Within r2SCAN+rVV10, TlLu2CuS4 [Cmcm] is found to have a volume of 21.6 Å³/atom.
orthorhombic MgHfTe3 [Fddd] was studied in r2SCAN+rVV10, where its net magnetic moment equals 0.00 μB/atom.
Within PBE, cubic Cs2LiNdF6 [Fm-3m] is found to have a volume of 18.8 Å³/atom.
Within r2SCAN+rVV10, rhombohedral zirconium diiodide [R3m] is found to have a calculated least direct gap of 1.31 eV. As measured, ZrI2 (α (β-MoTe2 type), P21/m) has a band gap of 0.1 eV (approximate, electrical).